DFT results

N transport along the coincidence interface of Mo(110) with Ru(0001), 15:16 surface cells in registry, relative rotation 24.7°, ruthenium strained by 3% and 0.9% by DFT (PBEsol) (remark: the same calculation in r2SCAN missed its lab check; an idealized interface) → energy of N in the substitutional position above its ground-state configuration there 0.88 eV, energy penalty for interstitial occupancy by N relative to its most stable state there 0.00 eV
N diffusion along the (10-12)[1-210] symmetric tilt grain boundary in hcp Ru by DFT (PBEsol) (remark: the same calculation in r2SCAN missed its lab check) → energy of N in the substitutional position above its ground-state configuration there 1.35 eV, energy penalty for interstitial occupancy by N relative to its most stable state there 0.00 eV
N diffusion along the Σ5 (310)[001] symmetric tilt grain boundary in fcc Rh by r2SCAN meta-GGA (remark: this method missed its lab check) → energy of N in the substitutional position above its ground-state configuration there 1.49 eV